First-principles data

ordered AgIn0.5Ga0.5SeTe in No. 5, ε_biax = +1% in the (001) plane by GGA-PBEsol -> mean atomic volume 29 Å³ per atom
Bi4As2Se3S in Cm by GGA-PBEsol -> mean atomic volume 26 Å³ per atom
Be3ZnSe4 in No. 215, under 5 GPa by HSE -> mean atomic volume 17 Å³ per atom
ordered Mg0.5Cd0.25Hg0.25S0.5Se0.5 in No. 25, ε_biax = -1.5% in the (010) plane by r²SCAN -> mean atomic volume 25 Å³ per atom